Simulation summary

crystal	symmetry	system	method	remark	Zr-91 spin-dipolar hyperfine constant A_dip (A∥ = A_iso + 2A_dip) [MHz]
monoclinic ZrO2	P21/c, #14	C-on-O substitution paired with a C-on-O substitution, charge -1, spin 1/2, on the O site with 4 Zr at a mean 2.21 Å and the O site with 3 Zr at a mean 2.09 Å, about C1 symmetry, nucleus: Zr with 6 O at 2.08 to 2.29 Å and 1 C at 2.38 Å, 3.72 Å from the atom with the most spin	PBEsol on HSE06 geometries	hardly checked against measurements for such a metal; this charge is never the stable one; the orbital term is left out, and may be large; the isotropic part lacks core polarization	-5.11